Calculated properties

the Boltzmann equation for a metal (on r²SCAN's electron-phonon coupling, with PBEsol's spin-orbit correction) gives Hf2CdN [P63/mmc] an electron mean free path λ at room temperature (r2SCAN, with any SOC correction) of 7.6 nm, an electron-phonon resistivity ρ_e-ph at room temperature of 24.91 μΩ cm, an electrical resistivity of a square nanowire 8 nm wide at room temperature (r2SCAN, with any SOC correction) of 35.1 μΩ cm, an electron transport relaxation time τ_tr at room temperature (Drude model, r2SCAN, incl. any SOC correction) of 12.3 fs, a maximum-to-minimum directional resistivity ratio from r2SCAN with any spin-orbit coupling correction of 2.03 and a minimum over directions of the phonon-limited resistivity ρ at room temperature (r2SCAN, with SOC correction if any) of 20.69 μΩ cm.